Ba₂OTe (space group P4/nmm, no. 129) | SCAN0 | strong-absorption onset (α = 10 μm⁻¹) 4.427 eV | R at 589 nm 13.41 % | real refractive index (589 nm) 2.155 | extinction coefficient at 589 nm 0.000 | real refractive index (193 nm) 2.555 | extinction coefficient at 193 nm 1.326
InCoSb (space group F-43m) | r2SCAN | density ρ 8.440 g/cm³ | avg. NN distance rNN 2.663 Å | lattice parameter along the a axis 6.150 Å | average distance from the Co site to its 8 nearest neighbors 2.663 Å
HfCo₃Si₄ (space group Pm, no. 6) | SOGGA | computed bandgap 0.00 eV
Rb₂CaSe₂O₈ (space group R-3m, no. 166) | OFR2 | formation energy -1.54 eV/atom